Calculated properties

In_Cd-doped wurtzite CdSe (P63mc, 6.25% of Cd sites, 1.1×10²¹ cm⁻³), periodic impurity array (q = 0), undoped r2SCAN+rVV10 latt. params., w/o SOC / LAK on r2SCAN geometries (remark: the same calculation in HSE06 missed its lab check) / m_opt,∥c (undoped host, RBA, matched electron concentration) 0.451 mₑ / conductivity effective mass perpendicular to c (pristine host, rigid-band model, same electron density) 0.482 mₑ
Sn-doped InN (P63mc, 2.78% of In sites substituted, 8.9×10²⁰ cm⁻³), periodic neutral impurities, r2SCAN lattice of the undoped host, spin-orbit coupling neglected / HSE06 on r2SCAN geometries (remark: this method missed its lab check) / m_opt,∥c (undoped host, RBA, matched electron concentration) 0.361 mₑ / conductivity effective mass perpendicular to c (pristine host, rigid-band model, same electron density) 0.396 mₑ
Ga_Cd-doped wurtzite CdSe (P63mc, 6.25% of Cd sites, 1.1×10²¹ cm⁻³), periodic impurity array (q = 0), undoped r2SCAN+rVV10 latt. params., w/o SOC / HSE06 on r2SCAN geometries (remark: this method missed its lab check) / m_opt,∥c (undoped host, RBA, matched electron concentration) 0.422 mₑ / conductivity effective mass perpendicular to c (pristine host, rigid-band model, same electron density) 0.454 mₑ
rhombohedral (R3m) InGaZnO4 in which 1.56% of the O is replaced by I ([I] = 7.7×10²⁰ cm⁻³), Ga and Zn separated into different layers, periodic neutral dopants, 1Ga+3Zn neighbor site, undoped r2SCAN lattice parameters, w/o SOC / LAK on r2SCAN geometries (remark: the same calculation in HSE06 missed its lab check) / m_opt,∥c (undoped host, RBA, matched electron concentration) 0.400 mₑ / conductivity effective mass perpendicular to c (pristine host, rigid-band model, same electron density) 0.391 mₑ
GaAlAs2 (P-4m2) with Cd on 6.25% of the Al sites (6.8×10²⁰ cm⁻³), ordered alloy, periodic array of neutral dopants, at the undoped r2SCAN lattice, no spin-orbit coupling / TASK on r2SCAN geometries (remark: the same calculation in HSE06 missed its lab check) / c-axis optical mass m*_opt (undoped host, rigid bands, same hole concentration) 0.475 mₑ / optical effective mass perpendicular to the c axis of the undoped host in the rigid-band approximation at the same hole concentration 0.480 mₑ
HfS2 (P-3m1) with Cl on 5.56% of the S sites (1.7×10²¹ cm⁻³), bulk layered crystal, periodic array of neutral dopants, at the undoped r2SCAN+rVV10 lattice, no spin-orbit coupling / LAK on r2SCAN+rVV10 geometries (remark: the same calculation in HSE06 missed its lab check) / m_opt,∥c (undoped host, RBA, matched electron concentration) 8.10 mₑ / conductivity effective mass perpendicular to c (pristine host, rigid-band model, same electron density) 0.517 mₑ
2H-MoTe2 (P63/mmc) substitutionally doped with antimony to 5.4×10²⁰ cm⁻³ (2.08% of the tellurium sites), layered crystal in bulk form, neutral dopant superlattice, r2SCAN+rVV10 cell parameters of the undoped host, SOC excluded / TASK on r2SCAN+rVV10 geometries (remark: the same calculation in HSE06 missed its lab check) / c-axis optical mass m*_opt (undoped host, rigid bands, same hole concentration) 2.01 mₑ / optical effective mass perpendicular to the c axis of the undoped host in the rigid-band approximation at the same hole concentration 0.926 mₑ
substitutionally In-doped Zn2SnO4 (P4122) (12.5% of Zn sites, 3.1×10²¹ cm⁻³), neutral dopants periodically arranged on sites of symmetry 2 with 4-fold oxygen coordination, undoped lattice constants from r2SCAN, SOC omitted / LAK on r2SCAN geometries (remark: the same calculation in HSE06 missed its lab check; another form is close in energy, and other methods may prefer it) / m_opt,∥c (undoped host, RBA, matched electron concentration) 0.566 mₑ / conductivity effective mass perpendicular to c (pristine host, rigid-band model, same electron density) 0.579 mₑ
Si-doped GaAlAs2 (P-4m2, 1.4×10²¹ cm⁻³, 12.5% of Al sites substituted), non-SOC calculation, ordered alloy host at its undoped r2SCAN lattice constants, periodic neutral impurity array / LAK on r2SCAN geometries (remark: the same calculation in HSE06 missed its lab check) / m_opt,∥c (undoped host, RBA, matched electron concentration) 0.424 mₑ / conductivity effective mass perpendicular to c (pristine host, rigid-band model, same electron density) 0.369 mₑ
α-Ga2O3:Zr (R-3c) with 1.56% of Ga replaced by Zr (6.5 × 10^20 cm^-3), periodic neutral impurities, r2SCAN lattice of the undoped host, spin-orbit coupling neglected / TASK on r2SCAN geometries (remark: the same calculation in HSE06 missed its lab check) / m_opt,∥c (undoped host, RBA, matched electron concentration) 0.401 mₑ / conductivity effective mass perpendicular to c (pristine host, rigid-band model, same electron density) 0.382 mₑ
rutile GeO2 (P42/mnm) with Cl on 2.08% of the O sites (1.5×10²¹ cm⁻³), periodic array of neutral dopants, at the undoped r2SCAN lattice, no spin-orbit coupling / LAK on r2SCAN geometries (remark: the same calculation in HSE06 missed its lab check) / m_opt,∥c (undoped host, RBA, matched electron concentration) 0.429 mₑ / conductivity effective mass perpendicular to c (pristine host, rigid-band model, same electron density) 0.527 mₑ
Zn-site-doped ZnO (P63mc, [Bi]/([Bi]+[Zn]) = 2.78%, N_Bi = 1.2×10²¹ cm⁻³), periodic neutral impurities, r2SCAN lattice of the undoped host, spin-orbit coupling neglected / LAK on r2SCAN geometries (remark: the same calculation in HSE06 missed its lab check) / m_opt,∥c (undoped host, RBA, matched electron concentration) 0.458 mₑ / conductivity effective mass perpendicular to c (pristine host, rigid-band model, same electron density) 0.475 mₑ
InGaZnO4 (R3m) with Hf on 4% of the Zn sites (4.9×10²⁰ cm⁻³), crystal with Ga and Zn in separate layers, periodic array of neutral dopants, at the undoped r2SCAN lattice, no spin-orbit coupling / TASK on r2SCAN geometries (remark: the same calculation in HSE06 missed its lab check) / m_opt,∥c (undoped host, RBA, matched electron concentration) 0.444 mₑ / conductivity effective mass perpendicular to c (pristine host, rigid-band model, same electron density) 0.415 mₑ
Zn-site-doped ZnO (P63mc, [Mo]/([Mo]+[Zn]) = 6.25%, N_Mo = 2.6×10²¹ cm⁻³), periodic neutral dopants, r2SCAN lattice of the undoped material, dopant site symmetry m, SOC not included / HSE06 on r2SCAN geometries (remark: this method missed its lab check; another form is close in energy, and other methods may prefer it) / m_opt,∥c (undoped host, RBA, matched electron concentration) 0.538 mₑ / conductivity effective mass perpendicular to c (pristine host, rigid-band model, same electron density) 0.557 mₑ
InGaZnO4 (R3m) with P on 11.1% of the Zn sites (1.4×10²¹ cm⁻³), crystal with Ga and Zn in separate layers, periodic array of neutral dopants, at the undoped r2SCAN lattice, site symmetry m, no spin-orbit coupling / TASK on r2SCAN geometries (remark: the same calculation in HSE06 missed its lab check; the host is distorted throughout the cell; another form is close in energy, and other methods may prefer it) / m_opt,∥c (undoped host, RBA, matched electron concentration) 0.557 mₑ / conductivity effective mass perpendicular to c (pristine host, rigid-band model, same electron density) 0.444 mₑ
InGaZnO4 (R3m) with Ta on 4% of the In sites (4.9×10²⁰ cm⁻³), crystal with Ga and Zn in separate layers, periodic array of neutral dopants, at the undoped r2SCAN lattice, no spin-orbit coupling / r2SCAN (remark: the same calculation in HSE06 missed its lab check) / m_opt,∥c (undoped host, RBA, matched electron concentration) 0.424 mₑ / conductivity effective mass perpendicular to c (pristine host, rigid-band model, same electron density) 0.411 mₑ